* amorphous Al2O3 with 7.2 OH per nm², surface O atom (bonded to H and 2 Al; donating an H bond to O; 3.3 Å below the adsorbate-free surface's top heavy atom) beside reacted XeF2 (split into Xe (with no bond to the surface) and 2 × F (on Al)), coverage 0.90 per nm²: r²SCAN+rVV10 (remark: one small patch, and a learned potential made the glass; the surface is metastable, as it has a lower form; other products may be lower) bond distance R(O–H) 1.00 Å, minimum bond distance r_min(O–Al) 1.76 Å, O-Al bond length (max) 1.79 Å, H···A contact length of the donated hydrogen bond (A = O) 1.64 Å
* low-cristobalite SiO2 (101) facet terminated by single silanols at 4.9/nm², surface O atom (bonded to H and Si, and to P of the adsorbate; donating an H bond to O; level with the adsorbate-free surface's top heavy atom) beside intact adsorbed PF5, θ = 0.61 nm⁻²: r²SCAN+rVV10 (remark: at best metastable, as a reacted form is lower) bond distance R(O–H) 0.98 Å, bond distance R(O–Si) 1.68 Å, O–P bond length to the adsorbate 1.97 Å, H···A contact length of the donated hydrogen bond (A = O) 2.07 Å
* HfO2(-111) (monoclinic, clean surface), surface O atom (bonded to H and 2 Hf; 0.1 Å above the adsorbate-free surface's top heavy atom) beside reacted HCl (split into Cl (on Hf) and H (on O)), θ = 0.76 nm⁻²: r²SCAN+rVV10 (remark: other products may be lower) bond distance R(O–H) 0.96 Å, minimum bond distance r_min(O–Hf) 2.15 Å, O-Hf bond length (max) 2.17 Å
* Si(100)-(2×1) slab with one NH2 at the same end of every dimer in a row and one H at the opposite end, O atom (in C5H8O2; bonded to H and C; accepting an H bond from N, donating an H bond to O) of reacted acetylacetone (enol) (inserted into a surface Si-Si bond), θ = 0.85 nm⁻²: r²SCAN+rVV10 (remark: other products may be lower) bond distance R(O–H) 0.98 Å, bond distance R(O–C) 1.36 Å, H···A hydrogen-bond length (accepted from N) 2.08 Å, H···A contact length of the donated hydrogen bond (A = O) 1.78 Å, height above the topmost non-hydrogen atom of the adsorbate-free surface 1.7 Å